{"compound": "ScPdLiAl", "space_group": "F-43m", "system": "lattice fixed to that of ScNiLiAl", "method": "HSE06", "calculated band gap [eV]": 0.00}
{"compound": "Lu3ZnN", "space_group": "P4/mmm", "method": "WC", "formation energy [eV per atom]": -0.90}